Computed values

[SevenNet-0 (machine-learned potential)] ScAgSe2 (P3m1, trigonal): incompressibility = 53 GPa
[HSE06+D3(BJ)] TaBTe (R-3m, rhombohedral): incompressibility = 114 GPa
[PET-MAD-S 1.6 (machine-learned potential)] AgIn2PSe2 (I-4m2, tetragonal): incompressibility = 53 GPa
[PBEsol] Ta3Ti3Ge2Si (P-62m, hexagonal): incompressibility = 186 GPa
[PBEsol] HfIrCuIn (F-43m): incompressibility = 176 GPa
[PET-MAD-S 1.6 (machine-learned potential)] InAl5P4Sb2 (P3m1, trigonal): incompressibility = 66 GPa
[SevenNet-l3i5 (machine-learned potential)] HfTaMo2C4 (Cmmm, orthorhombic): incompressibility = 285 GPa
[MACE-MPA-0 (machine-learned potential)] SrO3 (Aea2) (remark: doubtful: it relaxed to a cell whose proportions differ from the given one's by over 8%): incompressibility = 61 GPa